MgSiN2 (space group Cm)
functional: HSE06
remark: doubtful: it includes the strain energy of another functional's geometry
formation energy per atom: -1.10 eV per atom

Ti4AlC2Se (space group P-6m2)
functional: AM05
formation energy per atom: -0.93 eV per atom

PtNi5Sn2 (space group I4/mmm)
functional: MS0
remark: doubtful: it includes the strain energy of another functional's geometry
formation energy per atom: -0.23 eV per atom

NaLi2YAs2 (space group P-3m1)
functional: LDA
formation energy per atom: -0.98 eV per atom

CaH2 (calcium dihydride) (space group P4_2/mnm)
functional: PBEsol+D3
formation energy per atom: -0.58 eV per atom
experiment: CaH2 (Pnma): formation enthalpy -189 kJ/mol (298.15 K)

Ba2Ca3Bi2O2 (space group P-4m2)
functional: LDA
formation energy per atom: -1.90 eV per atom

MgCd2ZnS4 (space group R3m)
functional: MACE-MPA-0 (machine-learned potential)
formation energy per atom: -0.86 eV per atom

TaZrN2 (space group P-62m)
functional: MS2
remark: doubtful: it includes the strain energy of another functional's geometry
formation energy per atom: -1.27 eV per atom